AlSnTe3 [P-31m] by r²SCAN+rVV10+SOC -> ΔH_f -0.27 eV per atom
CrNb5 [Cmmm, #65] by AM05 (remark: doubtful: it includes the strain energy of another functional's geometry) -> ΔH_f 0.07 eV per atom
Ti2VMoN4 [P-6m2] by HSE06 (remark: doubtful: it includes the strain energy of another functional's geometry) -> ΔH_f -1.17 eV per atom
CaGeO [P4/nmm] by LDA -> ΔH_f -2.02 eV per atom